First-principles data

orthorhombic La₂SiAs (space group Cmcm, no. 63) | r2SCAN+rVV10 | absorption of a small sphere in water (400 to 700 nm) 12 μm²/μm³ | absorption of a small sphere in water (700 to 1350 nm) 6.6 μm²/μm³
tetragonal CaAg₃Au (space group I4mm, no. 107) | r2SCAN | colour CIELAB (L*) 88 | colour CIELAB (a*) -3 | colour CIELAB (b*) 9 | colour CIELAB (C*) 9
tetragonal Mn₂Ni₉Al (space group P4/mmm, no. 123) | r2SCAN | bulk modulus 191 GPa
Ba2InSnTe5 (space group Cmc21) | r2SCAN+rVV10 | volume 36.1 Å³/atom